DFT results

(11-20) InCdScO4 surface [R3m], 5.1 Å film | DFT (LDA) | valence band maximum below the vacuum level 5.7 eV
ZrHfS4 [C2/m], atomically thin sheet, 1 layer | PBE+D3(BJ) | valence band maximum below the vacuum level 6.4 eV
SiS2 [P42/nmc], sheet, 3 layers | rSCAN | valence band maximum below the vacuum level 5.9 eV
SnGeSeTe [P21/m], atomically thin sheet, 2 layers | DFT (LDA) | valence band maximum below the vacuum level 4.9 eV
(0 1 0) strontium dichloride surface [Pnnm], 13.3 Å film | HSE06@PBE | valence band maximum below the vacuum level 8.6 eV
(1 0 0) Al2In3As5 surface [Imm2], 6.3 Å film | DFT (LDA) | valence band maximum below the vacuum level 5.4 eV
La2WO6 [R-3], (11-20) surface, 6.4 Å film | DFT (PBE) | valence band maximum below the vacuum level 5.8 eV
(11-20) ZnMgO2 surface [P3m1], 9.8 Å film | HSE06@PBE | valence band maximum below the vacuum level 7.2 eV